Task: estimate the GGA-PBEsol result for ordered Mg0.75Zn0.25O (space group Pmmm) (remark: without LO-TO splitting).
Answer: highest optical phonon frequency at Γ 565 1/cm